## GaRh (P2₁3, no. 198), +1% biaxial strain parallel to (001)
PET-MAD-S 1.6 (machine-learned potential) results
strain-induced change in total energy: 1.918 meV/atom
avg. in-plane stress (+ = tension): 2.148 GPa